r2SCAN+rVV10 run on tetragonal P42/nmc ZrO2 co-doped with Ta on 3.12% of cation sites and N on 1.56% of anion sites, stress-free, one quasi-random Zr31TaO63N cell (remark: not checked against measurements) finished: calculated band gap (counting any defect levels) = 4.10 eV
r2SCAN+rVV10 run on TiO2:Zr (rutile, 1 Zr_Ti in 8 f.u.), (110) film at 0% biaxial strain, space group C2/m (remark: not checked against measurements; for one orientation of the dopants) finished: calculated band gap = 2.34 eV
hybrid DFT (HSE06) run on wurtzite AlN co-doped with Be (16.7% of cation sites) and Ti (16.7% of cation sites), stress-free, one quasi-random Al32Be8Ti8N48 cell (remark: this method missed its lab check) finished: calculated band gap (counting any defect levels) = 3.14 eV
HSE06 on r2SCAN+rVV10 geometries run on polar o-Hf0.5Zr0.5O2 with 6.25% of the cations replaced by La and 1.56% of the O sites left vacant as compensation, (001) film at +2% biaxial strain, one quasi-random Hf15Zr15La2O63 cell, uniform polarization reversal with oxygen crossing the cation planes, through Pbcm finished: calculated band gap (at the transition state) = 4.82 eV
HSE06 on r2SCAN+rVV10 geometries run on a parallel bilayer of GaSe-type AlTe on InSe in AbbA CaaC stacking, sites lettered from the bottom, anions in capitals, strained to a common lattice (remark: not checked against measurements) finished: calculated band gap = 1.66 eV
r2SCAN+rVV10 run on (110)-oriented SrTiO3/LaAlO3 perovskite superlattice, 3 and 1 cation planes in turn, stress-free, space group Pmma (remark: not checked against measurements) finished: calculated band gap = 2.51 eV
HSE06 on r2SCAN+rVV10 geometries run on w-AlN:Sc with Sc at 41.7% of cation sites, (0001) film at 0% biaxial strain, one quasi-random Al28Sc20N48 cell (remark: this method missed its lab check) finished: calculated band gap (counting any defect levels) = 4.43 eV
r2SCAN+rVV10 run on orthorhombic antipolar ZrO2 (space group No. 61, Pbca) containing yttrium on 18.8% of its cation sites and charge-balancing oxygen vacancies on 4.69% of its O sites, stress-free, one quasi-random Zr26Y6O61 cell (remark: not checked against measurements; the antipolar phase is strongly distorted; a more distorted form of the stress-free antipolar phase is lower) finished: calculated band gap (counting any defect levels) = 3.90 eV
DD-PBE0 on r2SCAN+rVV10 geometries run on rutile-type TiO2–HfO2 superlattice with (100) interfaces, 3 and 3 cation planes in turn, stress-free, space group P2 (remark: not checked against measurements) finished: calculated band gap = 3.81 eV
DFT-PBEsol run on Si-doped rocksalt Al0.67Sc0.33N with Si on 6.25% of cation sites and charge-compensating cation vacancies on 2.08%, stress-free, one quasi-random Al28Sc16Si3N48 cell (remark: the same calculation in HSE06 missed its lab check) finished: calculated band gap (counting any defect levels) = 1.24 eV
HSE06 on r2SCAN+rVV10 geometries run on w-AlN:Lu with Lu at 8.33% of cation sites, stress-free, one quasi-random Al44Lu4N48 cell, lowest unconstrained path found for polarization reversal in 48 formula units finished: calculated band gap (at the transition state) = 4.68 eV
HSE06 on r2SCAN+rVV10 geometries run on tetragonal-phase Hf0.5Zr0.5O2 with space group P42/nmc, clamped to the polar phase's (011) plane at -2% biaxial strain, in its own lowest orientation, one quasi-random Hf16Zr16O64 cell (remark: not checked against measurements) finished: calculated band gap = 5.87 eV
r2SCAN+rVV10 run on rock salt-type Al0.67Sc0.33N:Gd (4.17% of cations), stress-free, one quasi-random Al30Sc16Gd2N48 cell (remark: the same calculation in HSE06 missed its lab check; 4f levels left out) finished: calculated band gap (counting any defect levels) = 1.40 eV
HSE06 on r2SCAN+rVV10 geometries run on w-AlN:Gd with Gd at 16.7% of cation sites, (0001) film at 0% biaxial strain, one quasi-random Al40Gd8N48 cell (remark: this method missed its lab check; 4f levels left out) finished: calculated band gap (counting any defect levels) = 4.45 eV
DFT (r2SCAN) run on polar orthorhombic (Pca21) HfO2 with Ce on 6.25% of the cation sites, (111) film at +3% biaxial strain, one quasi-random Hf30Ce2O64 cell (remark: not checked against measurements) finished: calculated band gap (counting any defect levels) = 2.26 eV
optB86b-vdW run on monolayer GaS on a polar monolayer of α-In2Se3-type Ga2S3, 1×1 on 1×1 cells, the polar layer strained to fit, the polar layer's dipole away from GaS, which lies on its sixfold side (remark: not checked against measurements) finished: calculated band gap = 1.23 eV
r2SCAN+rVV10 run on w-GaN:Dy with Dy at 8.33% of cation sites, stress-free, one quasi-random Ga44Dy4N48 cell (remark: the same calculation in HSE06 missed its lab check; 4f levels left out) finished: calculated band gap (counting any defect levels) = 2.35 eV
HSE06 on r2SCAN+rVV10 geometries run on wurtzite GaN co-doped with Ca (8.33% of cation sites) and Ti (8.33% of cation sites), (0001) film at +2% biaxial strain, one quasi-random Ga40Ca4Ti4N48 cell (remark: this method missed its lab check) finished: calculated band gap (counting any defect levels) = 2.92 eV
HSE06 on r2SCAN+rVV10 geometries run on polar o-Hf0.5Zr0.5O2 with 6.25% of the cations replaced by Al and 1.56% of the O sites left vacant as compensation, (001) film at -1% biaxial strain, one quasi-random Hf15Zr15Al2O63 cell (remark: not checked against measurements) finished: calculated band gap (counting any defect levels) = 5.23 eV
DFT-PBEsol run on polar o-ZrO2 with 6.25% of the cations replaced by Ga and 1.56% of the O sites left vacant as compensation, (111) film at 0% biaxial strain, one quasi-random Zr30Ga2O63 cell (remark: not checked against measurements) finished: calculated band gap (counting any defect levels) = 3.58 eV
DD-PBE0 on r2SCAN+rVV10 geometries run on rutile TiO2, (100) film strained 25% of the way to the lattice of IrO2, space group P42/mnm (remark: not checked against measurements; its symmetry isn't settled) finished: calculated band gap = 2.95 eV
HSE06 on r2SCAN+rVV10 geometries run on the 180° domain wall on (31-40) in wurtzite ZnO, an IDB* with a kink every 3½ cells, whose step moves those kinks, at -4% biaxial strain across the polar axis (remark: not checked against measurements; small changes of the gap are unreliable) finished: calculated band gap (of a single domain, on the supercell's k-mesh) = 2.48 eV, calculated band gap (with the walls, on the supercell's k-mesh) = 2.49 eV, valence band edge relative to a single domain's = 0.04 eV, conduction band edge relative to a single domain's = 0.06 eV
HSE06 on r2SCAN+rVV10 geometries run on Al0.75Sc0.25N:Zn,O (layered hexagonal, planarity enforced, Zn = 8.33% of cations, O = 8.33% of anions), stress-free, one quasi-random Al32Sc12Zn4N44O4 cell (remark: this method missed its lab check) finished: calculated band gap (counting any defect levels) = 3.07 eV
HSE06 on r2SCAN+rVV10 geometries run on ZB GaN containing 8.33% zinc and 8.33% zirconium (cation basis), stress-free, one quasi-random Ga40Zn4Zr4N48 cell (remark: this method missed its lab check) finished: calculated band gap (counting any defect levels) = 2.62 eV